HSE gives self-trapped holes (a peroxide at charge +2) in amorphous InGaZnO4 of low density (5.53 g/cm³) (on atoms within a few Å of an O site at the top of the valence band, originally bonded to Ga at 1.84 Å, Zn at 1.87 Å, Zn at 1.91 Å, Fermi level at the conduction band minimum, against the perfect film) (remark: a learned potential made the glass; not checked against measurements, and a related check on crystals missed; a single hole may be bound too weakly; one site in one model) a formation energy (charge +1) of 1.94 eV.